Calculated properties

formula; symmetry; system; method; remark; result
Sr4OF6; P42/nmc; holes; r2SCAN+SOC; The holes are so heavy that they may hop rather than move in bands, which the calculation assumes; "maximum S²σ/τ at 300 K 2.5 ×10¹⁰ W/(m K² s); maximum S²σ/τ at 600 K 1.6 ×10¹⁰ W/(m K² s); maximum S²σ/τ at 900 K 1.1 ×10¹⁰ W/(m K² s)"
AsS₂; P2₁; -; HSE06+SOC; -; intrinsic σ/τ at 900 K 1.9e-05 ×10¹⁸ per Ω m s